Simulation summary

Q: What does optPBE-vdW give for Zn2SbMn3O8 (R-3m, #166) (remark: not the ground state)?
A: The net moment is 0.99 μB/atom.

Task: estimate the mBEEF result for CAl4Cl6O (R3m, #160) (remark: doubtful).
Answer: hole mass (harmonic mean over directions) 1.615 m_e

Q: What does PBEsol give for NaLaZr2O6 (P4/mmm) (remark: doubtful)?
A: The mean electron mass is 0.58 m_e.

Task: estimate the HSE06 result for InY2Al4N7 (R3m, #160).
Answer: computed band gap 2.49 eV

Task: estimate the SevenNet-l3i5 (machine-learned potential) result for Mg3In2O6 (R3m, #160).
Answer: volume 13.2 Å³/atom

Q: What does r2SCAN+rVV10 give for Hf3TaSe8 (P-3m1, #164)?
A: The volume is 24.4 Å³/atom.

Q: What does r2SCAN give for CdHg3Zn4Se8 (P3m1, #156) (-1.6% biaxial strain parallel to (10-10))?
A: The volume is 25.5 Å³/atom.

Task: estimate the PET-OMat-S (machine-learned potential) result for La3Cu (Pnma, #62).
Answer: energy of formation -0.07 eV/atom

Task: estimate the N12 result for Sr2TaNO3 (Immm, #71) (+3% biaxial strain parallel to (001)).
Answer: volume 15.0 Å³/atom

Q: What does r2SCAN+rVV10 give for VCrP (P-31m, #162)?
A: The density of states within about 0.4 eV of the Fermi level is 0.540 states/eV per atom.

Q: What does r2SCAN give for In7NSb6 (R3m)?
A: The energy of formation is -0.05 eV/atom.

Task: estimate the PBEsol result for RbLiTiF6 (P312, #149).
Answer: elastic constant C33 39.58 GPa, elastic constant C44 13.92 GPa, Poisson's ratio (Hill average) 0.300, longitudinal speed of sound in a polycrystal 3.895 km/s, transverse speed of sound in a polycrystal 2.081 km/s and elastic Debye temperature 275.7 K

Q: What does vdW-DF-cx give for CdGe3Zn2O6 (Cmm2, #35)?
A: The density of states within about 0.4 eV of the Fermi level is 0.220 states/eV per atom.

Q: What does PET-OMat-S (machine-learned potential) give for scheelite strontium tungsten oxide (I4_1/a, #88) (-1.5% uniaxial deformation along [110])?
A: The energy relative to the unstrained cell is 0.917 meV/atom and the uniaxial stress, positive in tension is -1.276 GPa.

Task: estimate the r2SCAN result for Nb2TaV2Al (C2/m) (+4.5% shear strain between [001] and [010]).
Answer: mean distance to the nearest neighbour 2.639 Å, shortest distance from Ta to its first shell of neighbours 2.507 Å and longest distance from Ta to its first shell of neighbours 3.078 Å

Q: What does PBEsol give for Y2Co2In (Immm, #71)?
A: The energy of formation is -0.34 eV/atom.